{"formula": "K3CuH4", "sg": "Pmmn", "xc": "DFT (r2SCAN)", "me* (DOS) [m0]": 1.7, "NC (300 K) [per cm³]": 5.6e+19, "energy offset of the second conduction band from the first [eV]": 0.15, "hole effective mass [m0]": 2.1, "valence band DOS mass [m0]": 3.8, "valence band effective density of states Nv at 300 K [per cm³]": 1.8e+20}
{"formula": "NaTl2RuCl6", "sg": "Fm-3m, #225", "xc": "r²SCAN+rVV10", "me* (DOS) [m0]": 1.0, "NC (300 K) [per cm³]": 2.5e+19, "splitting between the lowest CB and the next like-spin CB [eV]": 2.07, "opposite-spin CB edge relative to the overall CB minimum [eV]": 1.22, "hole effective mass [m0]": 3.1, "valence band DOS mass [m0]": 5.5}